When Hf4CN3 (R-3m) is calculated with r2SCAN, the elongation of the equilibrium shape is 1, the flatness of the equilibrium shape is 1.01, the mean surface energy of the equilibrium shape is 1.78 J/m², the formation energy of a 5 nm particle is -1.531 eV per atom and the sphericity of the equilibrium shape is 0.83.
When V5Cr (Cmmm) is calculated with r2SCAN, the elongation of the equilibrium shape is 1, the flatness of the equilibrium shape is 1, the mean surface energy of the equilibrium shape is 2.592 J/m², the formation energy of a 5 nm particle is 0.279 eV per atom and the sphericity of the equilibrium shape is 0.96.
When La₆CoIn₂ (C2/m) is calculated with r2SCAN, the elongation of the equilibrium shape is 1.01, the flatness of the equilibrium shape is 1, the share of the equilibrium shape on its main form of face is 45 %, the mean surface energy of the equilibrium shape is 0.615 J/m², the formation energy of a 5 nm particle is -0.191 eV per atom and the sphericity of the equilibrium shape is 0.89.
When Pb₂Bi₂Se₅ (P3̄m1) is calculated with vdW-DF-cx, the elongation of the equilibrium shape is 1, the flatness of the equilibrium shape is 2.64, the share of the equilibrium shape on its main form of face is 55 %, the mean surface energy of the equilibrium shape is 0.30 J/m², the formation energy of a 5 nm particle is -0.366 eV per atom and the sphericity of the equilibrium shape is 0.74.
When ScHfSb (P4/nmm) is calculated with r2SCAN, the elongation of the equilibrium shape is 1, the flatness of the equilibrium shape is 1.5, the share of the equilibrium shape on its main form of face is 36 %, the mean surface energy of the equilibrium shape is 1.14 J/m², the formation energy of a 5 nm particle is -0.538 eV per atom and the sphericity of the equilibrium shape is 0.89.
When W₂MnB₂ (P4/mbm) is calculated with r2SCAN, the elongation of the equilibrium shape is 1.05, the flatness of the equilibrium shape is 1, the share of the equilibrium shape on its main form of face is 32 %, the mean surface energy of the equilibrium shape is 3.27 J/m², the formation energy of a 5 nm particle is -0.160 eV per atom and the sphericity of the equilibrium shape is 0.96.
We ran r2SCAN on LiSc2Rh3 (P-3m1) and found that its elongation of the equilibrium shape is 1.03, its flatness of the equilibrium shape is 1, its mean surface energy of the equilibrium shape is 1.793 J/m², its formation energy of a 5 nm particle is -0.569 eV per atom and its sphericity of the equilibrium shape is 0.97.
We ran r2SCAN+rVV10 on Ga₂SiS (I4̄2d) and found that its elongation of the equilibrium shape is 1.13, its flatness of the equilibrium shape is 1, its share of the equilibrium shape on its main form of face is 35 %, its mean surface energy of the equilibrium shape is 0.95 J/m², its formation energy of a 5 nm particle is -0.175 eV per atom and its sphericity of the equilibrium shape is 0.965.
When TiTaSnC (P6₃mc) is calculated with r2SCAN, the elongation of the equilibrium shape is 1.17, the flatness of the equilibrium shape is 1, the share of the equilibrium shape on its main form of face is 48 %, the mean surface energy of the equilibrium shape is 1.64 J/m², the formation energy of a 5 nm particle is -0.412 eV per atom and the sphericity of the equilibrium shape is 0.93.
We ran r2SCAN+D4 on SbAs (R3m) and found that its elongation of the equilibrium shape is 1, its flatness of the equilibrium shape is 1.75, its share of the equilibrium shape on its main form of face is 58 %, its mean surface energy of the equilibrium shape is 0.40 J/m², its formation energy of a 5 nm particle is 0.086 eV per atom and its sphericity of the equilibrium shape is 0.83.
We ran r2SCAN on V₆IrGe (Pm3̄) and found that its elongation of the equilibrium shape is 1, its flatness of the equilibrium shape is 1, its share of the equilibrium shape on its main form of face is 33.5 %, its mean surface energy of the equilibrium shape is 2.73 J/m², its formation energy of a 5 nm particle is -0.170 eV per atom and its sphericity of the equilibrium shape is 0.97.
We ran r2SCAN+rVV10 on L21 Ni₂TiSn and found that its elongation of the equilibrium shape is 1, its flatness of the equilibrium shape is 1, its mean surface energy of the equilibrium shape is 1.94 J/m², its formation energy of a 5 nm particle is -0.246 eV per atom and its sphericity of the equilibrium shape is 0.96.
When Sr₂La₂O₅ (Cmce) is calculated with r2SCAN, the elongation of the equilibrium shape is 1.019, the flatness of the equilibrium shape is 1.05, the share of the equilibrium shape on its main form of face is 26 %, the mean surface energy of the equilibrium shape is 0.99 J/m², the formation energy of a 5 nm particle is -3.184 eV per atom and the sphericity of the equilibrium shape is 0.95.
We ran r2SCAN+rVV10 on RbTa(PO₄)₂ (C2/m) and found that its elongation of the equilibrium shape is 1.09, its flatness of the equilibrium shape is 2.763, its share of the equilibrium shape on its main form of face is 47 %, its mean surface energy of the equilibrium shape is 0.61 J/m², its formation energy of a 5 nm particle is -2.610 eV per atom and its sphericity of the equilibrium shape is 0.76.
We ran r2SCAN on Co₈Pt (I4/mmm) and found that its elongation of the equilibrium shape is 1.041, its flatness of the equilibrium shape is 1, its share of the equilibrium shape on its main form of face is 46 %, its mean surface energy of the equilibrium shape is 2.28 J/m², its formation energy of a 5 nm particle is 0.188 eV per atom and its sphericity of the equilibrium shape is 0.95.
When Hg₄CdTeSe₄ (I4̄m2) is calculated with r2SCAN+rVV10, the elongation of the equilibrium shape is 1, the flatness of the equilibrium shape is 1.37, the share of the equilibrium shape on its main form of face is 42 %, the mean surface energy of the equilibrium shape is 0.30 J/m², the formation energy of a 5 nm particle is -0.232 eV per atom and the sphericity of the equilibrium shape is 0.90.